Simulation summary

Compound; Symmetry; System; Functional; Remark; Result
orthorhombic Ni2Si; Pnma; C in an interstitial position; PBEsol + defect scattering theory; not checked against measurements; residual resistivity in the dilute limit (averaged over directions) 18.1 μΩ cm per at.%
bare Mo(110) substrate; -; ordered monolayer of the amine C12H27N (R-NH2 → RNH2*, R = dodecyl), 3.58 molecules/nm², 1 per cell; rev-vdW-DF2; not checked against measurements; "reaction energy per molecule (from the uncoated surface and the gas, negative if favourable) -2.08 eV; reaction energy per area (from the uncoated surface and the gas, negative if favourable) -7.4 eV/nm²; work function of the uncoated surface 4.86 eV"
alpha-quartz SiO2; P3221; interstitial H next to interstitial H, charge 0, C2 symmetry; HSE06 at r2SCAN's lattice; -; bond length H-H (at the defect) 0.735 Å
wurtzite-structure GaN with 16.7% of its cation sites occupied by Gd; -; (0001) thin film, in-plane biaxial strain -3%, one Ga40Gd8N48 quasirandom supercell, homogeneous ferroelectric switching along the path through the planar h-BN-like configuration; DFT (r2SCAN); not checked against measurements; "switching barrier 522.4 meV per formula unit; energy of the reversed state relative to the start, with the dopants left in place 6.1 meV per formula unit"
Si44N62H26 model of a-SiN:H with 20% hydrogen content; -; one CO molecule, lowest-energy site in one cell, centered 2.91 Å from the nearest atom of the pristine glass, shortest contact C–H 2.39 Å; r2SCAN on r2SCAN+rVV10 geometries; "not checked against measurements; the glass is a bond-switching model; for the intact gas, which may also react with the glass"; solution energy (from the free gas, negative if bound) -0.17 eV
coherent epitaxial Re layer on clean c-TaN(100); -; -; r2SCAN+rVV10; "this method missed its lab check on wetting; depends on the slab's thickness, as the crystal is unstable; includes a change of the substrate itself; a form with a torn or sheared substrate is lower; a soft, vacancy-free slab, unlike the real crystal; the slab's layers can slide, which moves energies by 0.2 eV"; energy per atom to add monolayer 2 from the unstrained bulk metal -0.41 eV
adsorbed NH on the Ru/Si-terminated (110) surface of CsCl-type RuSi; -; slab area 0.97 × 10⁻¹⁴ cm² per cell; rev-vdW-DF2; "the surface itself rearranges; lies above a mixture of thinner and denser layers in rev-vdW-DF2"; "work function (9.3 per nm²) 2.66 eV; mean Bader charge per adsorbate (9.3 per nm²) -1.25 e; work function (13.4 per nm²) 2.69 eV; mean Bader charge per adsorbate (13.4 per nm²) -1.27 e"
intermediate minimum on the potential energy surface for the gas-phase ligand exchange TaCl5 + AlI3 → TaCl4I + AlClI2; -; singlet, with both the reactant and the product bonds; ωB97M-V//ωB97X-D3(BJ); not checked against measurements; enthalpy at 298 K relative to the separated reactants -86.3 kJ/mol
1T-PtS2 monolayer, free-standing, with one top-side S point vacancy and one Hf atom; -; -; rev-vdW-DF2 on r2SCAN+rVV10 geometries; "not checked against measurements; a trap on the path costs more to leave; from below, a trap on the path costs more to leave; assumes that the spin changes freely"; "barrier to pass through the sheet from where it lands (from above) 2.54 eV; barrier to pass through the sheet from where it lands (from below) 0.17 eV"
Cu(100) with Zr on 1/4 of the lattice sites of the first layer; -; -; DFT (PBEsol); the added element's arrangement is assumed; work function 3.70 eV
zinc-blende AlP; -; F substituting for P, neutral, off-site F, vacancy–interstitial-like, defect concentration 1×10²⁰ cm⁻³; r2SCAN + T-matrix and Boltzmann transport; this method missed its lab check; "lattice thermal conductivity at 300 K (with only the defect's mass change) 97.8 W/(m K); lattice thermal conductivity at 300 K (with only the defect's force-constant change) 41.5 W/(m K)"
Ta(NtBu)(NEt2)3 adsorbed on amorphous Al2O3 with 7.2 OH per nm²; -; adsorbed as the whole molecule, 0.45 per square nanometre; rev-vdW-DF2//r2SCAN+rVV10; "not checked against measurements; one small patch, and a learned potential made the glass; the surface is metastable, as it has a lower form; at best metastable, as a reacted form is lower in r2SCAN+rVV10"; adsorption energy (negative if bound) -1.19 eV
formation of the SH⁺ fragment ion via e⁻ + V(SH) → V + SH⁺ + 2e⁻ in the gas phase; -; -; PBE0-D3(BJ)//ωB97X-D3(BJ); "not checked against measurements; a ground state's spin is unsure"; thermochemical threshold energy at 0 K 13.98 eV
gas-phase dissociation ZrCl3(NHtBu)⁺ → ZrCl2(NHtBu) + Cl⁺; -; -; ωB97M-V//ωB97X-D3(BJ); not checked against measurements; dissociation energy at 0 K 9.23 eV
perovskite BaTiO3 with 1 Mg_Ti and 2 Ta_Ti substitutions in 8 formula units; -; lowest-energy configuration found, zero stress, space group Cm, pseudocubic axes with a ≤ b ≤ c; DFT (LDA); "not checked against measurements; includes local shifts around the defects"; "mean polar displacement of Ti along a 0.072 Å; mean polar displacement of Ti along b 0.072 Å; mean polar displacement of Ti along c 0.054 Å"
a-In–Ga–Zn–O with cation ratio In:Ga:Zn = 1:4:1; -; "In atom (bonded to 6 O; 2.67 Å from the defect) at interstitial H (charge +1; as a hydroxyl; nearest metals In at 2.5 Å, In at 2.7 Å, Ga at 3.0 Å, In at 3.2 Å and In at 3.3 Å)"; DFT (r2SCAN); "such values missed their lab check, which had only other elements; a learned potential made the glass"; "quadrupole coupling C_Q of ¹¹⁵In -159 MHz; field-gradient asymmetry η 0.67"
formation of the ZrCl3⁺/Br⁻ ion pair in electron collisions with free ZrCl3Br molecules; -; -; CCSD(T)//ωB97X-D3(BJ); not checked against measurements; thermochemical threshold energy at 0 K 8.82 eV
gaseous FeH(CO)2; -; name: dicarbonylhydridoiron; ωB97M-V//ωB97X-D3(BJ); a ground state's spin is unsure; ground-state spin multiplicity 4
ZnInGaO4; R3m; Mn on Zn's site; r2SCAN with HSE06 band edges; "less sure for a partly filled d or f shell; the host's gap may be too narrow; this method missed its lab check"; "transition level above valence band (+2/+1) 1.23 eV; transition level below conduction band (+2/+1) 1.80 eV; transition level above valence band (+1/0) 2.53 eV; transition level below conduction band (+1/0) 0.50 eV"
ScF3(100) at its fivefold site; -; reaction Sc* + 3 F* + Si(CH3)3(OCH3)(g) → Sc vacancy + ScF2(OCH3)(g) + SiF(CH3)3(g) at a top Sc atom (originally bonded to 5 F), periodic surface cell, 1.62 nm² in area; HSE06-D3(BJ)//r2SCAN+rVV10; "r2SCAN+rVV10 missed its lab check on which materials etch; the vacancy's form may be peculiar to r2SCAN+rVV10"; overall reaction energy per atom removed 5.78 eV
Al on Si's site with added H near the interface of nitrided SiO2 on the polar faces of 4H-SiC; -; 3.1 Å into the 4H-SiC from interface 1, the Si face, (0001), of 4H-SiC against nitrided SiO2; hybrid DFT (HSE06); "one site in one model; shallow levels aren't counted"; stable charge across the gap of 4H-SiC 0.00 e
COH(a) → CO(a) + H(a) on the Al-terminated (110) face of Al3Ta; -; -; harmonic transition-state theory on r2SCAN+rVV10//rev-vdW-DF2; the same calculation in rev-vdW-DF2 missed its lab check on barriers; "log10 of the forward rate constant in s⁻¹ (200 °C) 5.5; log10 of the forward rate constant in s⁻¹ (300 °C) 6.8; log10 of the forward rate constant in s⁻¹ (400 °C) 7.8"
loss of F⁻ from TaF4(NCO) on gas-phase electron attachment to leave neutral TaF3(NCO); -; -; PBE0-D3(BJ)//ωB97X-D3(BJ); not checked against measurements; thermochemical threshold energy at 0 K 2.60 eV
amorphous In-Ga-Zn oxide (In:Ga:Zn = 2:1:1); -; "O atom (bonded to 3 Ga; 3.30 Å from the defect) at an O vacancy holding one H (charge -1; as H on metal; the missing O was bonded to 1 Ga and 2 Zn; nearest metals Zn at 1.6 Å, Ga at 1.6 Å, Zn at 2.2 Å, Zn at 2.6 Å and In at 3.3 Å)"; HSE06 on r2SCAN geometries; "such values missed their lab check; a learned potential made the glass; the structure isn't a minimum in HSE06; it may ionize in a larger cell; metals trap two of the electrons, and in HSE06 such forms are almost never as stable as charge +1"; quadrupole coupling C_Q of ¹⁷O 4.52 MHz